BaAu2SiSe4 (C2221) by r2SCAN+rVV10 -> incompressibility 36 GPa
K₂HgSnTe₄ (I-42m) by DFT-r2SCAN -> incompressibility 18 GPa
Hf₃SnN (Cmcm) by DFT-r2SCAN -> incompressibility 155 GPa
V₃Mn₂Ru (P4/mmm) by DFT-r2SCAN -> incompressibility 117 GPa
Sr₄CuFe₃O₁₂ (P4/mmm) by r2SCAN+U -> incompressibility 149 GPa
purple plague (AuAl2) (Fm-3m) by DFT-r2SCAN -> incompressibility 119 GPa
Ba₂Ge₂Te₅ (Pna2₁) by r2SCAN+rVV10 -> incompressibility 30 GPa
Mg₃Pt₄Ga (I4/mmm) by DFT-r2SCAN -> incompressibility 153 GPa
ScTi₃N₄ (C2/m) by DFT-r2SCAN -> incompressibility 272 GPa
LiPdSb (P63/mmc) by DFT-r2SCAN -> incompressibility 85 GPa
Ca₇Cu₁₆MoS₁₆ (C2/m) by DFT-r2SCAN -> incompressibility 83 GPa
CuMg2AlSe4 (I-4) by r2SCAN+rVV10 -> incompressibility 61 GPa
In₂AsS (P4/mmm) by r2SCAN+rVV10 -> incompressibility 76 GPa
Ca4RuO6 (R-3c) by DFT-r2SCAN -> incompressibility 119 GPa
Y5AsTe4 (I4/mmm) by r2SCAN+rVV10 -> incompressibility 67 GPa
double perovskite Sr₂LuBiO₆ by DFT-r2SCAN -> incompressibility 135 GPa